Calculated properties

Crystal & Space group & Method & Result \\
\hline
Li2Fe2MoO5 & P1 & r2SCAN+U & density 5.15 g/cm³; energy above competing phases 25 meV/atom \\
Fe9Co7 & Pm-3m & r2SCAN & density 8.30 g/cm³; energy above competing phases -5 meV/atom; cohesive energy 4.90 eV/atom; states at Fermi level 0.21 per eV per atom \\
WC-type ZrS & - & HSEsol & density 5.95 g/cm³ \\
LiAuBr2 & R-3m, rhombohedral & r2SCAN+D4 & density 5.89 g/cm³; energy above competing phases 68 meV/atom \\
CaFe(CO3)2 & R-3 & r2SCAN & density 3.29 g/cm³; energy above competing phases 12 meV/atom; cohesive energy 5.84 eV/atom \\
Rb3Mo2Br9 & P63/mmc, hexagonal & r2SCAN+rVV10 & density 4.47 g/cm³; energy above competing phases -38 meV/atom; cohesive energy 3.34 eV/atom \\
Ag2Hg3I8 & P-42m, tetragonal & r2SCAN+D4 & density 5.75 g/cm³; energy above competing phases 21 meV/atom \\
Lu3TaO7 & C2221 & r2SCAN & density 9.68 g/cm³; cohesive energy 7.37 eV/atom \\